With optB88-vdW//r²SCAN+rVV10, we obtain for the reaction [C3H4F3S]* + MoCl5 → Cl* + [C3H4F3S]MoCl4 at a full inhibitor layer of CF3C2H4SH (bound by CF3C2H4SH → C3H4SF3* + ½ H2; 5.6 per nm²), less one molecule per cell, on bare (100) face of TiN (lateral cell area: 1.78 nm²) (remark: not checked against measurements; in the adsorbed product the ligand only bridges to the surface; other bonds change too) a reaction energy (from the separated reactants to the adsorbed products) of -1.36 eV. With optB88-vdW//r²SCAN+rVV10, we obtain for the reaction [C6H5N]H* + MoOCl4 → [C6H5N]MoCl4(OH)* at a full inhibitor layer of aniline (bound by aniline → C6H6N* + ½ H2; 2.7 per nm²) on W (110), bare (lateral cell area: 1.48 nm²) (remark: not checked against measurements) a transition-state energy (relative to the separated reactants) of -2.01 eV, an activation barrier (from the adsorbed state) of 1.02 eV and a reaction energy (from the separated reactants to the adsorbed products) of -2.34 eV. With r²SCAN+rVV10, we obtain for the reaction O-H* + Hf(NMe2)4 → O-Hf(NMe2)3* + HNMe2 (Hf(NMe2)4 = tetrakis(dimethylamido)hafnium) at a full inhibitor layer of benzoic acid (bound by PhCOOH + OH* → C7H5O2* + H2O; 5.0 per nm²) on non-crystalline HfO2 with 6.7 surface OH groups per square nanometer (lateral cell area: 1.19 nm²) (remark: not checked against measurements; from a constrained structure, not a true saddle; one patch of a glass that a learned potential made) a transition-state energy (relative to the separated reactants) of 8.02 eV, an activation barrier (from the adsorbed state) of 8.76 eV and a shift of the transition-state energy by the inhibitor (inhibited less uninhibited surface, each at its best site) of 10.08 eV. Calculations on the reaction O-H* + Hf(MeCp)2Me(OMe) → O-Hf(MeCp)2(OMe)* + CH4 (Hf(MeCp)2Me(OMe) = methoxo(methyl)bis(methylcyclopentadienyl)hafnium) on (101) surface of α-cristobalite SiO2 with 4.9 single Si-OH groups per nm² (lateral cell area: 1.63 nm²) with optB88-vdW//r²SCAN+rVV10 (remark: not checked against measurements) yield a reaction energy (from the separated reactants to the separated products) of -2.60 eV. Calculations on the reaction Ru(acac)2(CO)2 → Ru(acac)(CO)2* + acac* (Ru(acac)2(CO)2 = bis(acetylacetonato)dicarbonylruthenium) on Cu (111), bare (lateral cell area: 1.48 nm²) with RPBE//r²SCAN+rVV10 (remark: not checked against measurements) yield a reaction energy (from the separated reactants to the adsorbed products, with the surface annealed) of 1.70 eV. With transition-state theory on ωB97M-V//r²SCAN+rVV10, we obtain for the reaction Ru(cymene)(chd) → Ru(cymene)* + chd (Ru(cymene)(chd) = (1,3-cyclohexadiene)(p-cymene)ruthenium) on non-crystalline Al2O3 with 7.2 surface OH groups per square nanometer (1.11 nm² supercell, gas pressure 10 Pa) (remark: r2SCAN+rVV10 missed its lab check on sticking probabilities; a lower path may exist; crowded by its periodic images; includes a surface proton's move; one patch of a glass that a learned potential made; the products lie above the transition state; the saddle may be that of another motion; the slab has a lower form) a log10 of the rate constant of the reaction from the adsorbed state in s⁻¹ (250 °C) of -2.9. With transition-state theory on optB88-vdW//r²SCAN+rVV10, we obtain for the reaction C6H9* + H2O → BuCCH + OH* at a full inhibitor layer of 1-hexyne (bound by BuCCH → C6H9* + ½ H2; 6.3 per nm²) on Ru (0001), bare (1.57 nm² supercell, gas pressure 10 Pa) (remark: r2SCAN+rVV10 missed its lab check on layers' densities and losses; a higher saddle may lie on the way; a lower path may exist; other bonds change too) a log10 of the reverse rate constant in s⁻¹ (250 °C) of 5.4.